{"formula": "Cl₅Cs₃Mn", "sg": "I4/mcm", "xc": "r2SCAN+U+rVV10", "bulk modulus [GPa]": 16}
{"formula": "Ba12Sr4Ti15SiO48", "sg": "Cm", "xc": "r2SCANh", "formation energy [eV per atom]": -3.40}
{"formula": "Ba₃O₈Sb₂", "sg": "R3̄m", "xc": "DFT-r2SCAN", "calculated least direct gap [eV]": 3.63}
{"formula": "melilite-type Ca₂O₇Si₂Zn", "xc": "DFT-r2SCAN", "electronic permittivity": 2.88, "lowest optical vibration at Γ [cm⁻¹]": 55, "highest vibration at Γ, with the longitudinal shift [cm⁻¹]": 1091}
{"formula": "La3Zn11", "sg": "Immm", "case": "(123) surface", "xc": "DFT-r2SCAN", "adsorption energy of whole N2 in r2SCAN [eV]": -0.81}
{"formula": "NbTa₆ (112̄0)", "sg": "R3̄", "xc": "r2SCAN+rVV10", "work function [eV]": 4.19}
{"formula": "LaCo4Ni", "sg": "P-6m2", "xc": "DFT-r2SCAN", "density [g/cm³]": 8.27, "energy above competing phases [meV/atom]": 107, "cohesive energy [eV/atom]": 4.56, "states at Fermi level [per eV per atom]": 0.70}
{"formula": "Zr5RuSb3", "sg": "P63/mcm", "case": "(11-22) surface", "xc": "DFT-r2SCAN", "surface energy [J/m²]": 1.20}
{"formula": "CaNb₈O₁₄", "sg": "Pbam", "case": "neutral Va_O, O-rich", "xc": "DFT-r2SCAN", "formation energy [eV]": 4.94}
{"formula": "BaSrO2", "sg": "R-3m", "case": "(10-14) surface", "xc": "G0W0@r2SCAN, with the vacuum from r2SCAN", "electron affinity by G0W0 at the most stable face [eV]": 0.19, "ionisation energy by G0W0 at the most stable face [eV]": 4.79}
{"formula": "WNiP", "sg": "P-62m", "xc": "DFT-r2SCAN", "bulk modulus [GPa]": 272}
{"formula": "Ca₄HfO₈Ti", "sg": "Pnnm", "xc": "DFT-HSE06", "volume [Å³ per atom]": 12.6}
{"formula": "magnesium indium telluride (MgIn₂Te₄)", "sg": "I4̄", "xc": "r2SCAN+rVV10", "density [g/cm³]": 5.14, "energy above competing phases [meV/atom]": -11, "cohesive energy [eV/atom]": 3.03, "experiment": "MgIn2Te4 (β-Cu2HgI4 type, I-42m): density = 5.39 g/cm³"}
{"formula": "ordered Hg₀.₅Zn₀.₅O", "sg": "R3̄m", "xc": "DD-RSH-CAM with spin-orbit coupling", "calculated band gap [eV]": 3.08}
{"formula": "Al₂O₆Se", "sg": "Pnnm", "xc": "G0W0@r2SCAN (with r2SCAN's spin-orbit coupling added)", "calculated least direct gap by G0W0 with spin-orbit coupling [eV]": 5.95, "calculated excess of the least direct gap over the band gap by G0W0 with spin-orbit coupling [eV]": 0.00}
{"formula": "Ag₂Br₆Os", "sg": "R3̄", "xc": "r2SCAN+rVV10", "formation energy [eV per atom]": -0.31}
{"formula": "Cu₂LaMg₄ (110)", "sg": "P4₂/mnm", "xc": "DFT-r2SCAN", "work function [eV]": 3.39}
{"formula": "LaZn₄", "sg": "Cmcm", "xc": "DFT-r2SCAN", "mean energy of a set of vacancies [eV]": 1.44}
{"formula": "CuNi₂O₄", "sg": "C2/m", "xc": "r2SCANh", "largest atomic moment [μB]": 0.90, "magnetisation [T]": 0.17, "lead of parallel spins over the best other order [meV per magnetic atom]": -34}
{"formula": "Ca2Sn2As3P", "sg": "C2", "xc": "r2SCAN+rVV10", "volume [Å³ per atom]": 28.1}
{"formula": "BiInTe (001)", "sg": "Pnma", "xc": "r2SCAN+rVV10", "ionization potential [eV]": 5.22}
{"formula": "BiPd₂Po (112̄2)", "sg": "P6̄m2", "xc": "r2SCAN+rVV10", "work function [eV]": 4.33}
{"formula": "Al₃Mn (112)", "sg": "I4/mmm", "xc": "DFT-r2SCAN", "adsorption energy of whole N2 in r2SCAN [eV]": -0.17}
{"formula": "MnTaO4", "sg": "P-1", "case": "(111) surface", "xc": "DFT-r2SCAN", "surface energy [J/m²]": 0.75}